Simulation summary

When Y3Pd2Al (P4/mmm) is calculated with SevenNet-l3i5 (machine-learned potential), the C44 is 15.14 GPa, the ν$_{VRH}$ is 0.395, the longitudinal wave velocity of the polycrystalline aggregate is 4.101 km/s, the isotropic aggregate V$_S$ is 1.707 km/s and the θ$_D$ from elastic constants is 203.6 K. When SnCaSe$_2$ (P4/mmm) is calculated with r2SCAN, the C44 is 18.44 GPa, the ν$_{VRH}$ is 0.259, the longitudinal wave velocity of the polycrystalline aggregate is 4.369 km/s, the isotropic aggregate V$_S$ is 2.493 km/s and the θ$_D$ from elastic constants is 275.4 K. When CoMgLiNaF$_6$ (R3) is calculated with PBEsol, the C44 is 35.97 GPa, the maximum zone-centre vibrational frequency of the computational cell is 491.4 cm-1, the maximum atom-resolved spin moment is 2.620 Bohr magnetons, the energy of mixing ΔE$_{mix}$ (reference states: Li$_2$MgCoF$_6$ and Na$_2$MgCoF$_6$, both in space group R3) is 14.07 meV atom⁻¹, the ν$_{VRH}$ is 0.305 and the longitudinal wave velocity of the polycrystalline aggregate is 5.942 km/s. When AuGaTe2 (I-42d) is calculated with LDA, the C44 is 25.62 GPa, the maximum zone-centre vibrational frequency of the computational cell is 209.9 cm-1, the ν$_{VRH}$ is 0.360, the longitudinal wave velocity of the polycrystalline aggregate is 3.406 km/s, the isotropic aggregate V$_S$ is 1.591 km/s and the θ$_D$ from elastic constants is 173.3 K. We ran MACE-MPA-0 (machine-learned potential) on Al$_2$Cu$_5$ (R$\bar{3}$m) and found that its C44 is 44.35 GPa, its ν$_{VRH}$ is 0.327, its longitudinal wave velocity of the polycrystalline aggregate is 5.058 km/s, its isotropic aggregate V$_S$ is 2.564 km/s and its θ$_D$ from elastic constants is 365.1 K. We ran PET-OMat-S (machine-learned potential) on YAu4Sn (P4/mmm) and found that its C44 is 20.01 GPa, its ν$_{VRH}$ is 0.361, its longitudinal wave velocity of the polycrystalline aggregate is 3.074 km/s, its isotropic aggregate V$_S$ is 1.432 km/s and its θ$_D$ from elastic constants is 173.9 K. We ran MACE-MPA-0 (machine-learned potential) on Li$_3$PO$_4$ (I$\bar{4}$2m) and found that its C44 is 59.79 GPa, its ν$_{VRH}$ is 0.248, its longitudinal wave velocity of the polycrystalline aggregate is 7.261 km/s, its isotropic aggregate V$_S$ is 4.204 km/s and its θ$_D$ from elastic constants is 641.7 K. We ran PET-MAD-S 1.6 (machine-learned potential) on SrMg2Rh (R3m) and found that its C44 is 14.79 GPa, its ν$_{VRH}$ is 0.310, its longitudinal wave velocity of the polycrystalline aggregate is 4.039 km/s, its isotropic aggregate V$_S$ is 2.120 km/s and its θ$_D$ from elastic constants is 238.2 K. We ran EAM (force field) on Au$_3$Pd$_3$Mg (P6$_3$/m) and found that its C44 is 24.55 GPa, its ν$_{VRH}$ is 0.405, its longitudinal wave velocity of the polycrystalline aggregate is 3.807 km/s, its isotropic aggregate V$_S$ is 1.523 km/s and its θ$_D$ from elastic constants is 202.1 K. When MnFe6Ge6 (P6/mmm) is calculated with MACE-MPA-0 (machine-learned potential), the C44 is 48.32 GPa, the ν$_{VRH}$ is 0.287, the longitudinal wave velocity of the polycrystalline aggregate is 5.117 km/s, the isotropic aggregate V$_S$ is 2.796 km/s and the θ$_D$ from elastic constants is 390.1 K. When Ta4Mo (R-3m) is calculated with PET-MAD-S 1.6 (machine-learned potential), the C44 is 58.18 GPa, the ν$_{VRH}$ is 0.324, the longitudinal wave velocity of the polycrystalline aggregate is 3.902 km/s, the isotropic aggregate V$_S$ is 1.993 km/s and the θ$_D$ from elastic constants is 255.5 K. When Cu$_3$Ni$_4$ (I4/mmm) is calculated with EAM (force field), the C44 is 101.6 GPa, the ν$_{VRH}$ is 0.323, the longitudinal wave velocity of the polycrystalline aggregate is 5.366 km/s, the isotropic aggregate V$_S$ is 2.746 km/s and the θ$_D$ from elastic constants is 406.8 K.